First-principles data

According to r2SCAN, Re2FeB (P6_3/mmc, No. 194) has a magnetic moment of 0.00 μB per atom.
At the r2SCAN+rVV10 level, Bi2RuO5 (P1) shows a magnetic moment of 0.00 μB per atom.
According to r2SCAN+rVV10, Cu2AsF (P-1, No. 2) has a magnetic moment of 0.00 μB per atom.
According to r2SCAN+rVV10, Ta2SiO7 (P2) has a magnetic moment of 0.00 μB per atom.
At the revTPSS level, FeSi-type cobalt monosilicide shows a magnetic moment of 0.00 μB per atom.
At the r2SCAN+U level, SnMoO4 (Pmn2_1, No. 31) (remark: the magnetic order is undecided) shows a magnetic moment of 0.33 μB per atom.
At the HSE06+D3 level, LaCr3As3 (P2_1/m, No. 11) shows a magnetic moment of 0.00 μB per atom.
At the r2SCAN level, Pd3AgGe (P-1, No. 2) shows a magnetic moment of 0.00 μB per atom.
According to r2SCAN, Ti2TaC2 (R-3m, No. 166) has a magnetic moment of 0.13 μB per atom.
According to r2SCAN, CaOs2O6 (Pmc2_1, No. 26) has a magnetic moment of 0.00 μB per atom.
According to r2SCAN, Mo3Al4B2 (C2/m) (remark: the magnetic order is undecided) has a magnetic moment of 0.03 μB per atom.
At the r2SCAN level, Ga2MoO6 (C2, No. 5) shows a magnetic moment of 0.00 μB per atom.
According to r2SCAN+D4, BiGaSe2 (R-3m) has a magnetic moment of 0.00 μB per atom.
At the r2SCAN level, Au2RuMoO6 (P1) shows a magnetic moment of 0.08 μB per atom.
At the r2SCAN level, La3MoO6 (P6_3/mcm, No. 193) shows a magnetic moment of 0.00 μB per atom.
According to r2SCAN, Nb2Mn2Al (C2/m, No. 12) has a magnetic moment of 0.00 μB per atom.